First-principles data

[HSE06@PBE] Ga2Te3 (Cc): calculated smallest valence-to-conduction band gap at the same k-point = 1.365 eV
[rSCAN] In2YLuO6 (P3m1), at 9 GPa (remark: doubtful): directional harmonic mean hole mass ⟨1/mh*⟩⁻¹ = 0.996 mₑ
[r2SCAN+D3(BJ)-ATM] ZnCdSe2 (P-4m2): elastic stiffness constant C33 = 79.72 GPa, elastic stiffness constant C44 = 28.67 GPa
[DFT-PBEsol] IrTaO4 (Cmmm): formation enthalpy = -1.85 eV atom⁻¹
[DFT (LDA)] In4Ga4P5As3 (P1) (remark: doubtful: the gap is so narrow that the bands may be crossed or inverted): calculated band gap = 0.11 eV
[GW (G0W0@PBE)] CdCaF4 (Cmmm): calculated band gap = 7.78 eV
[optB86b-vdW] rutile niobium dioxide: average DOS within approximately ±0.2 eV of the Fermi level = 0.499 states/eV per atom
[LAK] ScIn3Cd2O8 (R-3m), on the lattice of Cd2In3AlO8: calculated band gap = 2.47 eV